Calculated properties

cobalt disilicide (Fm-3m), freestanding [100]-oriented nanowire, 1.64 nm in diameter,, 90 atoms per unit cell, composition Co30Si60, T = 300 K, transport along the wire axis; DFT-r2SCAN (remark: not checked against measurements; partly reconstructed from the ideal cut; the k-mesh may miscount a channel); ballistic quantum conductance at ΔEF = -0.2 eV 10.6 G₀; ballistic quantum conductance at ΔEF = -0.1 eV 9.03 G₀; ballistic quantum conductance at ΔEF = +0.1 eV 9.09 G₀; ballistic quantum conductance at ΔEF = +0.2 eV 7.05 G₀
niobium metal (Im-3m), freestanding [110]-oriented nanowire, 1.09 nm in diameter,, temperature 300 K, axial current flow, 24 atoms in the 1D unit cell; PBEsol on rescaled r2SCAN geometries (remark: not checked against measurements; functionals differ widely on its moments; the k-mesh may miscount a channel); conductance in the ballistic limit 10.9 G₀; specific ballistic conductance Gb/A 0.925 ×10¹⁵ S/m²; area-normalized ballistic conductance relative to bulk 0.483; conductivity ratio σ/σ_bulk assuming equal, constant relaxation times 0.320
copper dialuminide (I4/mcm), freestanding [001]-oriented nanowire, 1.35 nm in diameter,, 48 atoms per unit cell, composition Al32Cu16, T = 300 K, transport along the wire axis; PBEsol on rescaled r2SCAN geometries (remark: not checked against measurements; partly reconstructed from the ideal cut); ballistic quantum conductance at ΔEF = -0.2 eV 6.80 G₀; ballistic quantum conductance at ΔEF = -0.1 eV 8.02 G₀; ballistic quantum conductance at ΔEF = +0.1 eV 8.06 G₀; ballistic quantum conductance at ΔEF = +0.2 eV 7.29 G₀
AlPt (P213), freestanding [111]-oriented nanowire, 1.18 nm in diameter,, 64 atoms per unit cell, composition Al32Pt32, T = 300 K, transport along the wire axis; DFT-r2SCAN (remark: not checked against measurements; the k-mesh may miscount a channel); conductance in the ballistic limit 3.36 G₀; specific ballistic conductance Gb/A 0.237 ×10¹⁵ S/m²; area-normalized ballistic conductance relative to bulk 1.17; conductivity ratio σ/σ_bulk assuming equal, constant relaxation times 0.457
Pt (Fm-3m), free-standing 1.01 nm diameter [100] nanowire, 21 atoms per repeat, 300 K, current along the wire; PBEsol + non-self-consistent spin-orbit coupling (remark: not checked against measurements); conductance in the ballistic limit 6.69 G₀; specific ballistic conductance Gb/A 0.644 ×10¹⁵ S/m²; area-normalized ballistic conductance relative to bulk 0.366; conductivity ratio σ/σ_bulk assuming equal, constant relaxation times 0.174
AlIr (Pm-3m), freestanding [110]-oriented nanowire, 0.8 nm in diameter,, 16 atoms per unit cell, composition Al8Ir8, T = 300 K, transport along the wire axis; DFT-r2SCAN (remark: not checked against measurements); ballistic quantum conductance at ΔEF = -0.2 eV 4.01 G₀; ballistic quantum conductance at ΔEF = -0.1 eV 4.01 G₀; ballistic quantum conductance at ΔEF = +0.1 eV 4.97 G₀; ballistic quantum conductance at ΔEF = +0.2 eV 5.04 G₀
RuAl (Pm-3m), free-standing 0.8 nm diameter [110] nanowire, 16 atoms per repeat, as Al8Ru8, 300 K, current along the wire; PBEsol on rescaled r2SCAN geometries (remark: not checked against measurements); conductance in the ballistic limit 7.03 G₀; specific ballistic conductance Gb/A 1.09 ×10¹⁵ S/m²; area-normalized ballistic conductance relative to bulk 0.793; conductivity ratio σ/σ_bulk assuming equal, constant relaxation times 0.530; percentage of ballistic conductance carried by majority-spin electrons 45 %
gold (Fm-3m), freestanding [100]-oriented nanowire, 1.56 nm in diameter,, temperature 300 K, axial current flow, 45 atoms in the 1D unit cell; PBEsol on rescaled r2SCAN geometries (remark: not checked against measurements); ballistic quantum conductance at ΔEF = -0.2 eV 18.3 G₀; ballistic quantum conductance at ΔEF = -0.1 eV 18.4 G₀; ballistic quantum conductance at ΔEF = +0.1 eV 20.2 G₀; ballistic quantum conductance at ΔEF = +0.2 eV 17.6 G₀
rhodium monosilicide (P213), freestanding [100]-oriented nanowire, 1.06 nm in diameter,, 32 atoms per unit cell, composition Rh16Si16, T = 300 K, transport along the wire axis; PBEsol + non-self-consistent spin-orbit coupling on rescaled r2SCAN geometries (remark: not checked against measurements); conductance in the ballistic limit 2.89 G₀; specific ballistic conductance Gb/A 0.256 ×10¹⁵ S/m²; area-normalized ballistic conductance relative to bulk 2.68; conductivity ratio σ/σ_bulk assuming equal, constant relaxation times 1.98
titanium disilicide (Fddd), freestanding [100]-oriented nanowire, 0.95 nm in diameter,, a shortest and c longest, Ti8Si16 per period, 24 atoms in total, 300 K, current parallel to the wire; PBEsol on rescaled r2SCAN geometries (remark: not checked against measurements; partly reconstructed from the ideal cut; functionals differ widely on its moments; its moments gain little, and may vanish with more k-points); conductance in the ballistic limit 3.08 G₀; specific ballistic conductance Gb/A 0.343 ×10¹⁵ S/m²; area-normalized ballistic conductance relative to bulk 0.510; conductivity ratio σ/σ_bulk assuming equal, constant relaxation times 0.142
metallic rhodium (Fm-3m), freestanding [100]-oriented nanowire, 0.43 nm in diameter,, temperature 300 K, axial current flow, 4 atoms in the 1D unit cell; RPBE on rescaled r2SCAN geometries (remark: not checked against measurements); conductance in the ballistic limit 3.88 G₀; specific ballistic conductance Gb/A 2.02 ×10¹⁵ S/m²; area-normalized ballistic conductance relative to bulk 0.869; conductivity ratio σ/σ_bulk assuming equal, constant relaxation times 0.497; percentage of ballistic conductance carried by majority-spin electrons 37 %
Ag (Fm-3m), free-standing 0.87 nm diameter [100] nanowire, 14 atoms per repeat, 300 K, current along the wire; PBEsol + non-self-consistent spin-orbit coupling on rescaled r2SCAN geometries (remark: not checked against measurements); conductance in the ballistic limit 6.77 G₀; specific ballistic conductance Gb/A 0.913 ×10¹⁵ S/m²; area-normalized ballistic conductance relative to bulk 1.05; conductivity ratio σ/σ_bulk assuming equal, constant relaxation times 0.772
RhAl (Pm-3m), free-standing 0.8 nm diameter [110] nanowire, 16 atoms per repeat, as Al8Rh8, 300 K, current along the wire; PBEsol + non-self-consistent spin-orbit coupling on rescaled r2SCAN geometries (remark: not checked against measurements); conductance in the ballistic limit 3.41 G₀; specific ballistic conductance Gb/A 0.528 ×10¹⁵ S/m²; area-normalized ballistic conductance relative to bulk 1.25; conductivity ratio σ/σ_bulk assuming equal, constant relaxation times 0.883
Ir (Fm-3m), free-standing 1 nm diameter [100] nanowire, 21 atoms per repeat, 300 K, current along the wire; DFT-r2SCAN (remark: not checked against measurements); conductance in the ballistic limit 8.78 G₀; specific ballistic conductance Gb/A 0.873 ×10¹⁵ S/m²; area-normalized ballistic conductance relative to bulk 0.431; conductivity ratio σ/σ_bulk assuming equal, constant relaxation times 0.204
molybdenum (Im-3m), freestanding [111]-oriented nanowire, 1.64 nm in diameter,, temperature 300 K, axial current flow, 37 atoms in the 1D unit cell; RPBE on rescaled r2SCAN geometries (remark: not checked against measurements; the k-mesh may miscount a channel); conductance in the ballistic limit 36.9 G₀; specific ballistic conductance Gb/A 1.33 ×10¹⁵ S/m²; area-normalized ballistic conductance relative to bulk 1.09; conductivity ratio σ/σ_bulk assuming equal, constant relaxation times 0.761
nickel monosilicide (Pnma), freestanding [100]-oriented nanowire, 1.5 nm in diameter,, 76 atoms per unit cell, composition Ni38Si38, T = 300 K, transport along the wire axis; PBEsol on rescaled r2SCAN geometries (remark: not checked against measurements; the k-mesh may miscount a channel); conductance in the ballistic limit 7.69 G₀; specific ballistic conductance Gb/A 0.339 ×10¹⁵ S/m²; area-normalized ballistic conductance relative to bulk 0.518; conductivity ratio σ/σ_bulk assuming equal, constant relaxation times 0.341